- monoclinic ZrO2 (P21/c), C on O's site next to a vacancy of O, charge +1, spin 1/2, on the O site with 4 Zr at a mean 2.21 Å and the O site with 3 Zr at a mean 2.09 Å, about C1 symmetry, nucleus: Zr with 6 O at 2.06 to 2.32 Å and 1 C at 2.39 Å, 2.39 Å from the atom with the most spin: r2SCAN on HSE06 geometries (remark: this charge is never the stable one; the isotropic part is numerically unsure by about 3 MHz; the isotropic part lacks core polarization; in a test radical the isotropic part was over 25% off the all-electron value) isotropic hyperfine parameter a for zirconium-91 -14.8 MHz